## aqueous species BOF3²⁻, T-4 geometry, singlet spin state
B3LYP-D4/C-PCM with no outer waters results
ZPVE: 33.4 kJ/mol
CN(B): 4

## aqueous S2O3²⁻, singlet; ligand, in any protonation state: thiosulfate
B3LYP-D4/C-PCM with no outer waters results
ZPVE: 34.1 kJ/mol

## aqueous species MoO(O2)3²⁻, roughly pentagonal bipyramidal, singlet, ligand bound by 6 O; ligand, in any protonation state: peroxide
B3LYP-D4/C-PCM with no outer waters results
ZPVE: 49.9 kJ/mol
CN(Mo): 7

## [YF6]³⁻(aq), oct., spin mult. 1
B3LYP-D4/C-PCM with no outer waters results
ZPVE: 19.9 kJ/mol
harmonic wavenumber of the symmetric Y–ligand stretch: 413 cm-1
CN(Y): 6

## CH3O3S monoanion in an aqueous medium, singlet; ligand, in any protonation state: methanesulfonate
B3LYP-D4/C-PCM with no outer waters results
ZPVE: 131.2 kJ/mol

## [Cu(CN)4]³⁻(aq), tetrahedral, singlet, ligand bound by 4 C; ligand, in any protonation state: cyanide
B3LYP-D4/C-PCM with no outer waters results
ZPVE: 74.2 kJ/mol
CN(Cu): 4

## aqueous species CrO3Cl2²⁻, trigonal bipyramid, spin singlet
B3LYP-D4/C-PCM with no outer waters results
ZPVE: 28.9 kJ/mol
CN(Cr): 5

## aqueous species Si(C6H4O2)3²⁻, octahedral, singlet, ligand bound by 6 phenolic O; ligand, in any protonation state: catecholate
B3LYP-D4/C-PCM with no outer waters results
ZPVE: 696.4 kJ/mol
CN(Si): 6